Calculations on U$_{2}$NiSb$_{4}$ (P$\bar{4}$m2) with r2SCAN meta-GGA yield a volume of 25.1 Å³/atom.

Calculations on TeSe (P3$_{1}$21) with HSE06 with spin-orbit coupling yield an excess of the least direct gap over the band gap by HSE06 with spin-orbit coupling of 0.02 eV and a narrowing of HSE06's band gap by spin-orbit coupling of 0.16 eV.